## Ca defect in 4e17 cm⁻³ doped Ga₁₄In₂₂N₃₆ of thickness 800 nm
VASP (PBE+U) results
trap energy ET − EV: 0.4379 eV
log10 of the SRH recombination lifetime: -9.30 s
voltage at open circuit: 0.914 V
ηPV: 5.79 %
log10 dark current: -15.5 A/cm²

## orthorhombic potassium gold sulfide (KAuS) (Cmcm, No. 63), (010) slab
r²SCAN+rVV10 results
E_surf: 0.38 J/m²

## Ba2ZnPN (P21/m)
DFT-r2SCAN results
theoretical density: 5.09 g/cm³
energy above the convex hull of competing phases: 23 meV per atom
atomisation energy per atom: 3.65 eV per atom

## HgCdO2 (R-3m)
DD-r²SCANH with spin-orbit coupling results
DD-r2SCANH minimum direct gap minus fundamental gap: 0.00 eV

## trigonal calcium beryllium zinc arsenide (CaBeZnAs₂) (P3̄m1, No. 164)
r²SCAN+rVV10 results
theoretical density: 4.60 g/cm³
energy above the convex hull of competing phases: 23 meV per atom
atomisation energy per atom: 3.54 eV per atom

## cubic perovskite KPaO₃
r²SCAN+rVV10 results
volume per atom: 16.4 Å³ per atom

## orthorhombic chromium boride (CrB) (Cmcm, No. 63), (111) slab
DFT-r2SCAN results
work function: 5.16 eV
expt.: CrB (Cmcm): work function = 3.02 eV (extrapolated to 0 K from linear high-temperature dependence)

## orthorhombic intermetallic ThAl (Cmcm, No. 63)
DFT-PBE results
total magnetic moment per atom: 0.00 μB/atom

## tetragonal zirconium copper silicide (ZrCuSi₂) (P4/nmm, No. 129)
DFT-r2SCAN results
theoretical density: 5.66 g/cm³
energy above the convex hull of competing phases: 24 meV per atom
atomisation energy per atom: 5.26 eV per atom
D(EF): 0.36 per eV per atom

## Al₄AsSb₃/GaIn₃As₄ (cation first, ε = +0% in GaIn₃As₄)
DFT-PBEsol results
absolute value of the barrier strain: 0.944 %

## monoclinic hafnium telluride (Hf₂Te) (C2/m, No. 12)
r²SCAN+rVV10 results
volume per atom: 23.7 Å³ per atom

## orthorhombic intermetallic ThRuSn (Pnma, No. 62)
DFT-r2SCAN results
volume per atom: 22.8 Å³ per atom

## TiN/HfO₂ (2.3 nm)/SiO₂ (0.5 nm) with 3 N in the oxygen plane
VASP (PBE) results
threshold voltage: -0.000797 V
log10(JG): -3.59 A/cm²
EWF: 4.20 eV

## tetragonal strontium aluminum sulfide (SrAl₂S₄) (I4̄2d, No. 122)
DFT-r2SCAN results
total magnetic moment per atom: 0.00 μB/atom

## rhombohedral ordered Ba₀.₂₅Ca₀.₇₅Te (R3̄m, No. 166)
DFT-HSE06 results
calculated band-gap energy: 2.11 eV

## LiSrPt (P63/mmc), (10-10) surface
DFT-PBE results
E_surf: 0.64 J/m²

## GaSb doped to 10^20.62 cm⁻³ with zinc, grown at 700 °C in 10^−1 bar of hydrogen with the anion chemical potential a fraction 0.66 of the way from the anion-poor to the anion-rich limit, and subsequently annealed at 400 °C
VASP (PBEsol) results
decimal logarithm of the hole number density per cubic centimetre: 20.62

## rhombohedral sodium scandium telluride (NaScTe₂) (R3̄m, No. 166), Sb substitutional on Te
the study of a defect (r²SCAN+rVV10, against HSE06's band edges) results
defect formation energy (DFE) with EF at the center of the band gap, under defect-favoring growth conditions: 0.58 eV

## hexagonal BaAs₄O₆Te(0001) slab (P6/mmm, No. 191)
HSE06, with the vacuum from r²SCAN+rVV10 results
HSE06 ionization potential of the most stable surface: 5.20 eV
EA (HSE06): 3.86 eV

## orthorhombic BaAgSF (Cmme, No. 67)
DFT-r2SCAN results
total magnetic moment per atom: 0.00 μB/atom

## YBi2ReO8 (P-1)
DFT-r2SCAN results
theoretical density: 7.66 g/cm³
energy above the convex hull of competing phases: 8 meV per atom
atomisation energy per atom: 5.31 eV per atom

## rhombohedral potassium cadmium arsenide (K₄CdAs₂) (R3̄m, No. 166), neutral vacant Cd site, Cd-rich
DFT-r2SCAN results
E_f: 1.83 eV

## KSiHS (C2/m), (100) surface
r²SCAN+rVV10 results
ionization potential: 3.77 eV

## LuPt (Pm-3m), (110) surface
DFT-PBE results
E_surf: 1.09 J/m²

## tetragonal yttrium copper chloride (YCuCl₄) (I4₁/a, No. 88)
DFT-r2SCAN results
volume per atom: 22.0 Å³ per atom

## Pd/Pt(111) at +1.5% strain, 140 °C, 100 Pa
VASP (RPBE) results
remark: counted from water less hydrogen
energy of adsorbed oxygen: 1.22 eV

## trigonal aluminum tungsten oxide (Al₂WO₆) (P3̄1m, No. 162), (0001) slab
r²SCAN+rVV10 results
ionisation potential from a semi-local functional: 8.91 eV
EA (semi-local DFT): 6.09 eV

## Ru: the Ru(0001) surface with 3 N and 2 H added, structure 9309a4
DFT-r2SCAN results
E − E_start: -0.19 eV

## In₄As₃Sb structure under an imposed strain of −2%
VASP (HSE06, coarse mesh) results
log₁₀ Cn (direct Auger): -25.42 cm⁶/s
log10 of the direct hhe Auger coefficient: -25.78 cm⁶/s
intervalley separation from Γ to the lowest X or L valley: 0.884 eV

## hexagonal ReSiB₂P₃ (P6₃mc, No. 186)
DFT-r2SCAN results
theoretical density: 5.77 g/cm³
energy above the convex hull of competing phases: 90 meV per atom
atomisation energy per atom: 5.34 eV per atom

## tetragonal intermetallic Ti₂NiSn (P4̄m2, No. 115)
DFT-r2SCAN results
remark: the magnetic order is undecided
maximum on-site magnetic moment: 0.89 Bohr magnetons
magnetic polarization J: 0.07 T
modulus of the electron spin polarization P(EF): 39 %

## trigonal lithium hafnium nitride (Li₂HfN₂) (P3̄m1, No. 164)
DFT-r2SCAN results
average surface energy of the equilibrium crystal shape: 0.84 J/m²
area fraction of the dominant facet family in the Wulff shape: 51 %
ECS flatness: 2.27
elongation of the Wulff polyhedron: 1
sphericity of the Wulff shape: 0.76
5 nm particle formation energy: -1.275 eV per atom